{"compound": "tetragonal AgGaSnSe4", "space_group": "I-4", "method": "HSEsol", "cell volume per atom [Å³/atom]": 26.4}